First-principles data

Task: estimate the r2SCAN+rVV10 result for tetragonal InZr (space group P4/mmm).
Answer: theoretical E_g 0.00 eV

Task: estimate the r2SCAN+U+rVV10 result for monoclinic Cr2NiCuO8 (space group C2/m).
Answer: density 4.29 g/cm3 and energy relative to competing phases 3 meV per atom